First-principles data

Task: estimate the r2SCAN meta-GGA result for RbTl3Se2O8 (P-3m1).
Answer: cell volume per atom 19.2 Å³ per atom